Simulation summary

* thermal atomic layer deposition of molybdenum on Mo(110) from sequential pulses of bis(toluene)molybdenum and H$_2$O$_2$, doses: 10 Pa for 2 s then 100 Pa for 10 s, with 5 s purges: a mean-field microkinetic model on r²SCAN+rVV10//rev-vdW-DF2 (worse than guessing on published processes) (remark: this model missed its lab check; depends on steps whose barriers are unknown; the model has no sink for the precursor's carbon, so any that stays limits growth; no sign that the precursor is stable; saturation is unsure, as dense layers rebuild the surface) upper temperature limit of the ALD window (scanned from 50 to 400 °C) 400 °C
* Ir thermal ALD on Ir(211) with Ir(CH$_2$CHCH$_2$)$_3$ as the precursor and H$_2$ as the co-reactant, doses: 10 Pa for 2 s then 100 Pa for 10 s, with 5 s purges: a mean-field microkinetic model on rev-vdW-DF2 (worse than guessing on published processes) (remark: this model missed its lab check; every site acts as a step edge in the model; the precursor already loosens a ligand as it lands; the model has no sink for the precursor's carbon, so any that stays limits growth; no sign that the precursor is stable; rests on which adsorbates are assumed to crowd each other; the precursor may go on decomposing, so the real window may end far lower; the film may be impure; near this end, growth that counts as self-limited may still rise with the dose) upper temperature limit of the ALD window (scanned from 50 to 400 °C) 300 °C
* AB-type thermal ALD of Rh on the Rh(111) substrate with Rh(acac)(cod) (A) and N$_2$H$_4$ (B), doses: 10 Pa for 2 s then 100 Pa for 10 s, with 5 s purges, acac: acetylacetonate, cod: 1,5-cyclooctadiene: a mean-field microkinetic model on r²SCAN+rVV10//rev-vdW-DF2 (worse than guessing on published processes) (remark: this model missed its lab check; the model has no sink for the precursor's carbon, so any that stays limits growth; no sign that the precursor is stable; the slab's lower magnetic state isn't used) upper temperature limit of the ALD window (scanned from 50 to 400 °C) 400 °C
* thermal Ru ALD on Ru(0001) (Ru(acac)3 + H$_2$O), doses: 10 Pa for 2 s then 100 Pa for 10 s, with 5 s purges, acac: acetylacetonate: a mean-field microkinetic model on r²SCAN+rVV10//rev-vdW-DF2 (worse than guessing on published processes) (remark: this model missed its lab check; the model has no sink for the precursor's carbon, so any that stays limits growth; no sign that the precursor is stable) upper temperature limit of the ALD window (scanned from 50 to 400 °C) 400 °C